Computed values

[dielectric-dependent r2SCAN hybrid on r2SCAN geometries] hexagonal SiC (space group P63mc, no. 186), Mg substituting for Si at the C-core vacancy-type Frank partial dislocation, 4H polytype, Burgers vector 1/4[0001], line along ⟨11-20⟩, fault plane (0001), lowest core structure found, one defect per 12.3 Å of line (remark: the same calculation in r2SCAN missed its lab check in Si; the clean core has a lower form, which was corrected for; the core shifts or is rebuilt, so it depends on the defects' spacing): Eb to the dislocation (Eb > 0 attractive), EF at midgap, q_core = -1, q_bulk = -2 = 2.58 eV